Simulation summary

When BaRh2Zn3 (Cmcm) is calculated with r2SCAN, the real relative permittivity (n² − k²) at 633 nm is -5.9 and the imaginary relative permittivity (2nk) at 633 nm is 17.
We ran r2SCAN on Sc3SeS2 (Immm) and found that its spectral width of the hyperbolic regime is 0.00 eV and its interband ε_2 averaged over 800–2500 nm is 20.